First-principles data

PtPdNi₂Ge₄ (Pm) by DFT (PBEsol) → formation energy -0.44 eV per atom
ordered InTe₀.₅S₀.₅, ultrathin sheet by DFT (PBEsol) → formation energy -0.37 eV per atom